DFT results

Q: What does r²SCAN give for Y₃Ir₃Si₂ [Pnma, orthorhombic]?
A: The ρλ along the worst axis is 58.6 ×10⁻¹⁶ Ω m².

Task: estimate the r2SCAN+rVV10 result for Ba₃As₄ [Fdd2, orthorhombic].
Answer: mean atomic volume 32.7 Å3/atom

Q: What does r2SCAN shifted to the HSE06 gap give for LuCrO₄Cl [C2/m, monoclinic]?
A: The index of refraction for b-polarized light (589 nm) is 2.15, the n at 589 nm along the indicatrix axis 15° from the crystallographic c axis is 2.29 and the real part of the refractive index at 589 nm with the electric field 31° off the a axis is 2.36.

Q: What does r²SCAN give for K₄PtO₄ [C2/m, monoclinic]?
A: The NN Pt–O separation is 1.94 angstrom and the NN K–O separation is 2.64 angstrom.

Q: What does r²SCAN give for Li2PtF6 [P42/mnm]?
A: The energy above the convex hull is 0.0 meV atom⁻¹, the cohesive energy per atom is 3.92 eV per atom, the density is 5.50 g cm⁻³ and the ΔEf with SOC is -2.366 eV per atom.
Measurements on Li2PtF6 (Na2SnF6 type, P21/c) find a density of 5.41 g/cm³ (X-ray).

Q: What does r²SCAN give for ordered In₀.₅Ga₁.₅O₃ [P1̄, triclinic]?
A: The me* is 0.25 m_0.

Q: What does r²SCAN give for Ta3V8Sn [P3m1]?
A: The reflectance at 450 nm is 59 %, the reflectance at 550 nm is 57 %, the reflectance at 633 nm is 59 % and the reflectance at 650 nm is 59 %.

Q: What does r2SCAN+rVV10 give for Cs₂PdPt₂S₄ [Fmmm, orthorhombic]?
A: The electron DOS effective mass is 2.2 m_0, the NC (300 K) is 8e+19 cm⁻³, the E_CB2 − E_CB1 is 0.78 eV, the mh* is 1.6 m_0, the hole DOS effective mass is 1.5 m_0 and the hole effective density of states (Nv) at 300 K is 4.4e+19 cm⁻³.

Q: What does r²SCAN give for Ca₂Cu₃AgP₄ [P4̄m2, tetragonal]?
A: The elastic stiffness C11 is 125 GPa, the elastic stiffness C12 is 78.3 GPa, the elastic stiffness C13 is 76.6 GPa, the elastic stiffness C33 is 150 GPa, the elastic stiffness C44 is 44.2 GPa and the elastic stiffness C66 is 28.0 GPa.

Q: What does r²SCAN give for the 151Eu Mössbauer parameters of K₄EuSi₃O₉ [Ama2, orthorhombic]?
A: The Eu IS vs. EuF₃ is -13.6 mm/s, the Eu quadrupole coupling constant is -12.96 mm/s, the Eu-site Vzz is -10.3 ×10²¹ V/m² and the (Vxx − Vyy)/Vzz at the Eu site is 0.29.

Q: What does r²SCAN give for Rh5CuZn4 [P4/mmm]?
A: The imaginary part of the dielectric constant due to interband transitions at 3 eV is 12 and the imaginary part of the dielectric constant due to interband transitions at 5 eV is 4.7.

Task: estimate the HSE06 result for Mg₄CoO₅ [P1̄, triclinic].
Answer: theoretical smallest valence-to-conduction band separation at the same k-point 4.47 eV

Task: estimate the r²SCAN result for Ba₂FeN₂ [C2/m, monoclinic].
Answer: mean atoms-in-molecules (AIM) charge on Ba 1.28 e, mean atoms-in-molecules (AIM) charge on Fe 0.70 e and mean atoms-in-molecules (AIM) charge on N -1.63 e

Task: estimate the r²SCAN result for Zr₂VGe₂ [P4/mbm, tetragonal].
Answer: occupation n_4p per Ge atom 3.0 and Ge 4p-band center vs. EF (occupied states) -3.41 eV

Q: What does r²SCAN give for Mg₂Cu₃Ga₄ [Fmmm, orthorhombic]?
A: The Cu–Cu nearest-neighbor distance is 2.49 angstrom, the NN Cu–Ga separation is 2.49 angstrom and the NN Mg–Ga separation is 2.89 angstrom.

Task: estimate the r2SCAN+rVV10 result for C8H8N2O4S2 [P-1].
Answer: enthalpy of formation -0.25 eV per atom